compound & symmetry & case & functional & remark & result \\
\hline
SrAuP(100) slab & #109 & 8.5 Å thick film & r²SCAN+D3(BJ) & - & electron work function 3.3 eV \\
GdCuGa$_3$(100) slab & #107 & 4.1 Å thick film & PBEsol & doubtful & density of states within about 0.2 eV of the Fermi energy 0.499 states/eV per atom \\
La$_2$ScTiO$_6$(010) slab & #14 & 8.5 Å thick film & HSE06 & - & electron affinity χ 1.7 eV \\
LaZr2Sn & Cmcm & (001) surface, 8.8 Å film & HISS & - & calculated energy gap 0.0 eV \\
CsHSe(010) slab & #11 & 11.1 Å thick film & N12-SX & doubtful: it includes the strain energy of another functional's geometry & E$_{surf}$ 0.2 J m-2 \\
InBiTe2 & R3m & Hg substituting for In, 1 in 7 & LDA & - & substitution energy 0.4 eV \\
FrNa2AsS4 & I-42m & (100) surface, 10.8 Å film & SCAN+rVV10 & - & electron affinity χ 3.3 eV \\
gallium dibromide & - & film, in (001) orientation,, ca. 10 Å thick & HSEsol & - & electron affinity χ 3.4 eV \\
Zr$_6$NO$_2$ & #58 & neutral oxygen vacancy (VO), supercell size: 36 atoms, reference: pure elements & SevenNet-l3i5 (machine-learned potential) & - & defect formation energy 5.1 eV \\
FeNbGe2 & P4/nmm & Ti substituting for Nb, 1 in 8 & r²SCAN & - & unit-cell edge length a 3.638 Å; unit-cell parameter c 9.220 Å; mean distance between the dopant and its 12 nearest neighbours 2.846 Å; ΔV$_{atom}$/V$_{atom}$ -0.273 % \\
ZrPd$_3$(100) slab & #139 & 4.0 Å thick film & HSE06 & - & calculated energy gap 0.0 eV \\
LiLuS$_2$ & #141 & - & PBEsol & - & lowest zone-center optical phonon frequency (negative if imaginary) 77.02 1/cm \\
V$_3$Mo(001) slab & #63 & 6.4 Å thick film & HSE06 & doubtful: it includes the strain energy of another functional's geometry & E$_{surf}$ 2.9 J m-2 \\
Al$_2$B$_6$N$_5$P$_3$ & #156 & - & r²SCAN & - & unit-cell edge length a 2.954 Å; unit-cell parameter c 19.72 Å \\
Ni3Fe & P4/nmm & (100) surface, 6.1 Å film & SOGGA & - & electron work function 4.4 eV \\
PtNi8 & I4/mmm & (100) surface, 11.2 Å film & HSE06 & doubtful: the cells may be in different spin or electronic states, so their differences needn't come from the stated change & density of states within about 0.2 eV of the Fermi energy 0.256 states/eV per atom; degree of spin polarisation around E$_F$ -19.51 %; highest spin magnetic moment among all atomic sites 1.082 Bohr magnetons \\
Ba$_2$Sr$_3$Ca$_4$ & #12 & - & r²SCAN+SOC & doubtful: it includes the strain energy of another functional's geometry & heat of formation 0.0 eV/atom \\
Ni2GaP & - & (010) film, about 8 Å thick (on the ordered crystal's own axes) & HISS+SOC & - & calculated energy gap 0.0 eV \\
Rb2CdSnTe4 & I-42m & (100) surface, 13.1 Å film & r²SCAN+SOC & doubtful: it includes the strain energy of another functional's geometry & E$_{surf}$ 0.2 J m-2 \\
CaPb3 & Pm-3m & neutral Ca vacancy, 32-atom cell, Ca-rich & PET-OMat-S (machine-learned potential) & - & defect formation energy 1.6 eV \\
ScRu$_2$Bi & - & film, in (110) orientation,, ~9 Å thick, outermost Ru replaced by Os & HSE06 & - & density of states within about 0.2 eV of the Fermi energy 0.412 states/eV per atom \\
Ba$_2$SrRuO$_5$ & #71 & - & PBEsol & - & heat of formation -2.2 eV/atom \\
BaAgAlGa$_2$ & #5 & - & SevenNet-l3i5 (machine-learned potential) & - & volume per atom 23 Å³/atom \\
Sc$_3$HfC$_2$S$_2$ & #156 & tellurium substituting for sulfur (TeS) (next to 3 Hf and 3 Sc), 1-in-8 replacement & HSE06 & - & substitution energy 2.7 eV \\